Simulation summary

According to PBE0-D3(BJ), the gas-phase reaction Ru(acac)3 + HF → RuF(acac)2 + Hacac (acac: acetylacetonato) (remark: not checked against measurements; the saddle lies below the separated products; the barrier from the reactants' complex may be much higher) has a single-step enthalpy barrier at 298 K from separated reactants of 79.2 kJ/mol and an entropy change from separated reactants to the transition state of one step (298 K, 1 bar) of -136 J/(mol K).
According to ωB97M-V//ωB97X-D3(BJ), the gas-phase oxidative addition Pt(CH3)2(cod) + H2 → PtH2(CH3)2(cod) (cod: 1,5-cyclooctadiene) (remark: this method missed its lab check on activation energies) has a Δ‡H at 298 K (singlet PES, referenced to separated reactants) of 101.8 kJ/mol.
According to ωB97M(2)//PBE0-D3(BJ), the gas-phase reaction BMe2(iPr) → BHMe2 + propene (remark: the same calculation in ωB97M-V missed its lab check) has a one-step activation enthalpy at 298 K of 137.0 kJ/mol.
According to ωB97M-V//ωB97X-D3(BJ), the gas-phase reaction Hf(CH3)2Cp2 + HOSiH2OSiH2OH → Hf(OSiH2OSiH2OH)(CH3)2Cp + CpH (second reactant: a molecular model of a pair of neighbouring silanols; surface modeled: silica) (remark: not checked against measurements; a proton relay through the neighboring OH wasn't searched, and can be far lower; another of the model's groups binds in the highest saddle, which may lie too low; part of the path wasn't followed, so the barrier may be higher) has a Δ‡H at 298 K (singlet PES, referenced to separated reactants) of 44.4 kJ/mol.